Within rVV10, Fe_S (site 4 of 8) in AsS2 [P21] (1 out of 16) is found to have a total spin magnetic moment of the cell of 2 Bohr magnetons and a largest local magnetic moment (spin contribution) of 1.936 Bohr magnetons.

Hf3MnN [Cmcm] was studied in HSE06 hybrid DFT, where its D(E) averaged from about 0.4 eV below to about 0.4 eV above EF equals 0.523 states/eV per atom.

Neutral Ti_Nb (next to 4 Cu, 8 Nb and 2 Ti) in CuNb2Ti [P4mm] (relative to the pure elements, supercell of 32 atoms) was studied in PET-OMat-S (machine-learned potential), where its formation energy E_f equals -0.2 eV.

Pt14MoV [P4/mmm] was studied in DFT (PBEsol), where its D(E) averaged from about 0.4 eV below to about 0.4 eV above EF equals 1.012 states/eV per atom, its spin polarization near the Fermi level equals 4.18 % and its largest local magnetic moment (spin contribution) equals 0.319 Bohr magnetons.

Within HSE06 hybrid DFT, In substituting for Cu in L12 AuCu3 [Pm-3m] (1 in 24) is found to have a D(E) averaged from about 0.4 eV below to about 0.4 eV above EF of 0.241 states/eV per atom.

Within DFT (PBEsol), Zn2BaSb2(100) [P4/nmm] (10.1 Å thick film) is found to have a surface energy of 0.5 J/m².

I_Se (site 4 of 7) in Ta2Hf3S3Se7 [P3m1] (1 out of 21) was studied in DFT-LDA (remark: doubtful: it includes the strain energy of another functional's geometry), where its substitution energy E_sub equals 0.1 eV.

Pd_Ge (next to 3 Co and 6 Ti) in CoTiGe [P31m] (1 out of 9) was studied in TM, where its D(E) averaged from about 0.4 eV below to about 0.4 eV above EF equals 0.621 states/eV per atom, its spin polarization near the Fermi level equals 11.52 %, its total spin magnetic moment of the cell equals 7.433 Bohr magnetons and its largest local magnetic moment (spin contribution) equals 1.225 Bohr magnetons.